Calculated properties

formula  case  theory  remark  result
pristine Ta(110)  surface Ta atom (bonded to 10 Ta, and to F of the adsorbate; level with the adsorbate-free surface's top heavy atom; one of 5 alike) beside reacted ClF3 (split into Cl (on Ta) and 3 × F (on Ta)), areal coverage of 0.81 per square nanometer  r2SCAN on r2SCAN+rVV10 geometries  other products may be lower  ground-state Bader charge of Ta 0.11 e; final-state partial charge on Ta from Bader analysis, including the charge of the core hole -0.56 e; spread of the Ta 4f7/2 initial-state shifts across like atoms (highest minus lowest) 0.14 eV
clean cubic TaN(100) in a distorted geometry  surface Ta atom (bonded to 5 N, and to Mo of the adsorbate; 0.5 Å below the adsorbate-free surface's top heavy atom) beside the adsorbed product of the step MoO2Cl2 → MoO2Cl* + Cl*, areal coverage of 0.65 per square nanometer  r2SCAN on r2SCAN+rVV10 geometries  the thin slab distorts; the surface is metastable, as it has a lower form; the program warned about the relaxation's electronic state; the product may have lower forms  ground-state Bader charge of Ta 1.62 e; final-state partial charge on Ta from Bader analysis, including the charge of the core hole 1.13 e